With r²SCAN+rVV10, we obtain for H2 adsorbed on a full inhibitor layer of 3-hexyne (bound by hexyne → C6H9* + ½ H2; 3.2 per nm²) on clean Ru(0001) (1.57 nm² cell) an adsorption-induced dipole moment per cell, positive if its positive end points away from the surface of 0.00 e Å, a work function change upon adsorption of 0.00 eV, a zero-point energy (ZPE) contribution to the adsorption energy of 0.02 eV and an adsorption entropy from harmonic vibrational frequencies at 250 °C and 1 bar of -52 J/(mol K).
With r²SCAN+rVV10, we obtain for polar orthorhombic (Pca21) HfO₂ with Ga on 12.5% of the cation sites and Ta on 12.5% of the cation sites (stress-free, one quasi-random Hf24Ga4Ta4O64 cell, uniform polarization reversal through the tetragonal structure) (remark: not checked against measurements; the tetragonal structure is distorted) a switching barrier Eb of 24.8 meV per formula unit, an energy of the polarization-reversed state with respect to the starting state, for a fixed dopant arrangement of -7.2 meV per formula unit and a half the switched polarization along c of 44.2 μC cm⁻².
With r2SCAN, we obtain for Hf₀.₅Zr₀.₅O₂ with the tetragonal P42/nmc structure (stress-free, one quasi-random Hf16Zr16O64 cell) a shortest pseudocubic lattice parameter of 5.075 Å, a length of the middle pseudocubic axis of 5.075 Å and a longest pseudocubic lattice parameter of 5.213 Å.
With PBEsol on r²SCAN+rVV10 geometries, we obtain for a shorted capacitor of polar (Pca21) Hf0.5Zr0.5O2 (001) between V-ended VN(111) electrodes (8 cation planes thick, ordered alloy, rock-salt VN strained to fit the film, abrupt single-domain model, polarization counted from cubic fluorite) (remark: not checked against measurements) an out-of-plane internal field E_int in the film (positive if parallel to the polarization) of 1.7 MV/cm.
Calculations on a Ga atom (bonded to 4 O; 2.71 Å from the defect) at interstitial H (charge -1; as a hydroxyl; nearest metals In at 2.6 Å, In at 2.6 Å, Ga at 2.7 Å, Zn at 2.8 Å and In at 3.1 Å) in amorphous oxide with a metal composition of In:Ga:Zn = 3:1:2 with r2SCAN (remark: such values missed their lab check; a learned potential made the glass; it may ionize in a larger cell; metals trap two of the electrons, and in HSE06 such forms are almost never as stable as charge +1) yield a ⁷¹Ga C_Q of -7.8 MHz and an EFG tensor asymmetry of 0.79.
Calculations on the gas-phase reaction ZrCl3(O2CH) → ZrHCl3 + CO2 with ωB97M-V//PBE0-D3(BJ) (remark: not checked against measurements) yield a reaction enthalpy at 298 K of 177.5 kJ/mol, a reaction Gibbs energy, ΔrG, at T = 298 K and p = 1 bar of 135 kJ/mol, a reaction Gibbs energy, ΔrG, at T = 500 K and p = 1 bar of 105 kJ/mol and a reaction Gibbs energy, ΔrG, at T = 700 K and p = 1 bar of 75 kJ/mol.
With HSE06, we obtain for an O vacancy near the interface of amorphous HfO2 on amorphous InGaZn4O7 (6.6 Å into the amorphous InGaZn4O7 from interface 2, at a site bonded to 1 Ga + 1 In + 2 Zn) (remark: one site in one model) a total spin magnetic moment (q = +2) of 0.00 Bohr magnetons and a shortest Zn-In internuclear distance across the vacancy with the defect in charge state +2 of 3.52 Å.
With r²SCAN+rVV10, we obtain for trichloro(cyclopentadienyl)hafnium adsorbed on bare W(110) (1.13 nm² cell) (remark: the adsorbed molecule has a nearly broken bond) a d(Hf_ads–W_surf), shortest of 2.88 Å, a d(Cl_ads–W_surf), shortest of 2.55 Å, a max. Δd/d0 of the molecule's Hf-Cl bonds on adsorption of 20 % and a net Bader charge on the adsorbed molecule of -0.69 e.
Calculations on O at a vacancy trap on the Ti sublattice of TiSi (Pnma) (O next to 1 Si and 2 Ti) with r2SCAN yield a nearest O–Si separation of 1.77 Å, a nearest O–Ti separation of 2.05 Å and an off-center displacement of O from the vacancy at the nearest ideal Ti site of 1.63 Å.
Calculations on the reaction AlH2(acac)* → AlH(acac)* + H* on Al-terminated θ-CuAl2(001) (acac: acetylacetonate) with rev-vdW-DF2 yield a breaking Al-H bond distance at the TS of 2.12 Å, a ν_imag of the transition state (magnitude, slab frozen) of 565 cm⁻¹ and a zero-point energy correction to the forward activation energy of -0.10 eV.
With HSE06, we obtain for a Zn-site vacancy in cubic ZnS (in its lowest form at each charge) (remark: not checked against measurements) a minimum principal component of the elastic dipole tensor for q = 0 (positive = expansive) of -3.2 eV, a P2 (q = 0), elastic dipole tensor eigenvalue with P1 ≤ P2 ≤ P3 (positive for expansion) of 2.2 eV and a largest eigenvalue of the defect force-dipole tensor at charge 0 (positive when the defect expands the lattice) of 4.4 eV.
Calculations on Fe on Si's site in 3C-SiC (F-43m) with r²SCAN with HSE06 band edges (remark: a further charge may be stable; this method missed its lab check) yield a maximum stable charge state of 2 e and a q_min (lowest stable charge state) of -1 e.